Calculated properties

## C solute atom at the [1-10]-axis Σ11 symmetric tilt CSL boundary on the (113) plane of fcc Ag, one solute atom per 0.70 nm²
r²SCAN results
remark: this method missed its lab check
segregation energy at the most stable site, relative to an interstitial site in bulk Ag (negative = favorable segregation): -0.31 eV